crystal	space group	system	method	lattice constant a [Å]	lattice constant b [Å]	lattice constant c [Å]	density [g/cm³]	mean distance to the nearest neighbour [Å]	shortest distance from O to its first shell of neighbours [Å]
ordered Mg0.125Zn0.875O	Cm	(100) biaxial strain, ε = -0.8%	DFT-r2SCAN	10.43	6.437	7.734	5.366	1.966	1.954